First-principles data

Crystal & Symmetry & System & Method & Remark & Result & experiment \\
\hline
BiLa$_{2}$Te & Cmme & - & HSE06 & - & E$_{form}$ -1.59 eV per atom & - \\
Nb2Re2S5Te3 & P3m1 & - & r2SCAN+D3(BJ) & - & lattice parameter along the a axis 3.372 Å; c lattice constant 25.10 Å; density ρ 7.399 g/cc; average nearest-neighbor distance 2.534 Å; shortest Re nearest-neighbour distance 2.380 Å; maximum first-shell bond length around rhenium 2.690 Å & - \\
Al$_{3}$As$_{5}$In$_{3}$Sb & P3m1 & - & HSE06 & doubtful: it includes the strain energy of another functional's geometry & E$_{form}$ -0.41 eV per atom & - \\
AgAlBaF$_{6}$ & P312 & - & PBEsol & doubtful & hole conductivity effective mass (directional harmonic mean) 8.059 m0 & - \\
B$_{6}$CaCrV & Imm2 & -0.8% isotropic strain within the (001) plane & r2SCAN & - & atomic volume 9.3 Å3/atom & - \\
BiIn$_{2}$IrO$_{8}$ & Cmmm & - & BEEF-vdW & - & theoretical VBM–CBM gap 0.00 eV & - \\
Cl$_{6}$InPbSc & P312 & uniaxial strain ∥ [0001]: +1.5%, transverse dimensions constant & PBEsol & - & strain energy per atom 0.201 meV atom⁻¹; σ (uniaxial, tension positive) 0.205 GPa & - \\
Se & R-3m & at 1.5 GPa & HSE06+D3(BJ) & - & theoretical VBM–CBM gap 0.00 eV & Se (P3121) at ambient pressure: band gap = 1.8 eV (0 K) \\
CdMnTe2 & Cm & +1% biaxial strain in the (001) plane & LDA & - & max. atomic spin moment m$_{s}$ 4.652 μB & - \\
Fe$_{2}$PdPtTe$_{8}$ & C2/m & - & PBEsol & - & atomic volume 23.2 Å3/atom & - \\
CrHf$_{2}$Ni & P4/mmm & same cell size and shape as Hf$_{2}$CrPt & r2SCAN+rVV10 & doubtful & magnetic moment per atom 0.35 μB/atom & - \\
CSe$_{4}$Y$_{5}$ & I4/m & - & SevenNet-0 (machine-learned potential) & - & wavenumber of the lowest-lying optical phonon at the Brillouin zone centre (negative if imaginary) -94.84 cm^-1 & - \\
zirconium germanate & I4$_{1}$/amd & - & PBEsol & - & wavenumber of the lowest-lying optical phonon at the Brillouin zone centre (negative if imaginary) 98.95 cm^-1 & - \\
BaSr3Ca4Bi4S2 & Amm2 & - & BLYP & doubtful: it includes the strain energy of another functional's geometry & E$_{form}$ -1.35 eV per atom & - \\
Au$_{2}$Mg$_{2}$Si$_{2}$Sr & R$\bar{3}$m & - & rMS-RPBEl & - & DOS within ~0.2 eV of E$_{F}$ 0.204 states/eV per atom & - \\
Y3As2Bi & P-3m1 & - & PBEsol & - & E$_{form}$ -1.36 eV per atom & - \\
AgPdSr$_{2}$ & P2$_{1}$/m & - & PBEsol & - & E$_{form}$ -0.42 eV per atom & - \\
GaLiRhZn & Pm & - & MACE-MPA-0 (machine-learned potential) & - & atomic volume 14.2 Å3/atom & - \\
wurtzite magnesium sulfide & - & - & SCAN & - & theoretical minimum direct band gap 4.128 eV & - \\
Bi2O5 & C2/c & on the lattice of Sb2O5 & PBEsol & - & theoretical VBM–CBM gap 0.00 eV & - \\
ordered Mg$_{0.4}$Cd$_{0.4}$Zn$_{0.2}$S & Imm2 & - & PET-OMat-S (machine-learned potential) & - & atomic volume 23.7 Å3/atom & - \\
ordered KTa$_{0.5}$Nb$_{0.5}$O$_{3}$ & Cm & uniaxial strain ∥ [001]: +2%, transverse dimensions constant & r2SCAN & without LO-TO splitting & highest phonon wavenumber at q = 0 (without LO–TO splitting) 834 cm^-1 & - \\
Al$_{2}$Ga$_{3}$Ti$_{3}$ & Pmmm & - & HSEsol & - & atomic volume 15.2 Å3/atom & - \\
Cu$_{2}$NaS$_{4}$V & P$\bar{4}$2m & same cell size and shape as NaCu$_{2}$VSe$_{4}$ & HSE06 & - & theoretical VBM–CBM gap 1.95 eV & - \\
CdMgSe2 & P3m1 & +2.4% shear strain between [11-20] and [1-100] & r2SCAN & - & strain energy per atom 0.767 meV atom⁻¹; shearing stress (τ) 0.371 GPa & - \\
IrTa$_{4}$ & I4/m & - & PET-OMat-S (machine-learned potential) & without LO-TO splitting & highest phonon wavenumber at q = 0 (without LO–TO splitting) 199 cm^-1 & - \\
ordered LiMg$_{0.5}$Cd$_{0.5}$As & P$\bar{4}$m2 & - & r2SCAN & - & conduction-band effective mass 0.12 m0 & - \\
Al$_{4}$GaN$_{2}$P$_{4}$Sb & Cm & - & r2SCAN & - & atomic volume 18.0 Å3/atom & - \\
NbSeTa & P4mm & - & LDA & doubtful: it includes the strain energy of another functional's geometry & E$_{form}$ -0.52 eV per atom & - \\
Co$_{2}$Fe$_{2}$Ni$_{3}$ & Imm2 & - & PET-OMat-S (machine-learned potential) & - & E$_{form}$ -0.02 eV per atom & - \\
CF$_{2}$In$_{2}$ & P$\bar{3}$m1 & - & r2SCAN & - & wavenumber of the lowest-lying optical phonon at the Brillouin zone centre (negative if imaginary) 114.8 cm^-1 & - \\
Cr$_{5}$Ta$_{4}$Ti & P4/mmm & - & r2SCAN & - & DOS within ~0.2 eV of E$_{F}$ 1.249 states/eV per atom & - \\